We ran DFT-LDA on CuSe2(001) (space group Pa-3) (12.1-Å-thick slab) (remark: doubtful: it includes the strain energy of another functional's geometry) and found that its surface energy is 0.37 J/m². When TiNbSi4(110) (space group F222) (6.2-Å-thick slab) is calculated with DFT-LDA (remark: doubtful: it includes the strain energy of another functional's geometry), the surface energy is 2.75 J/m². When Na2FeCdAs2(001) (space group P-4m2) (7.2-Å-thick slab) is calculated with SevenNet-0 (machine-learned potential), the surface energy is 0.16 J/m². We ran DFT (PBE) on RuNiGe2(110) (space group P4/mmm) (4.3-Å-thick slab) and found that its surface energy is 0.80 J/m². When ordered Mg0.75Zn0.25O(11-20) (space group P3m1) (6.6-Å-thick slab) is calculated with rigid-ion Morse (force field), the surface energy is 1.25 J/m². When Hf3Co2Ge3(001) (space group Cmcm) (6.6-Å-thick slab) is calculated with DFT (PBEsol), the surface energy is 1.95 J/m². We ran DFT (PBEsol) on Sc2AlN3(10-10) (space group P-3m1) (8.1-Å-thick slab) (remark: doubtful: it includes the strain energy of another functional's geometry) and found that its surface energy is 3.14 J/m². We ran DFT-LDA on CV2(010) (space group Pbcn) (5.7-Å-thick slab) (remark: doubtful: it includes the strain energy of another functional's geometry) and found that its surface energy is 3.90 J/m². We ran SevenNet-0 (machine-learned potential) on IrCoSi2(001) (space group P21) (9.2-Å-thick slab) and found that its surface energy is 0.69 J/m². We ran DFT (PBE) on SnGe2SeTe2(11-20) (space group P3m1) (6.3-Å-thick slab) (remark: doubtful: it includes the strain energy of another functional's geometry) and found that its surface energy is 0.32 J/m². When Ag2CuSn(010) (space group Pm) (11.5-Å-thick slab) is calculated with DFT (PBEsol), the surface energy is 0.84 J/m². When Ga3Al2AsSb4(100) (space group Imm2) (4.3-Å-thick slab) is calculated with DFT (PBEsol), the surface energy is 0.51 J/m².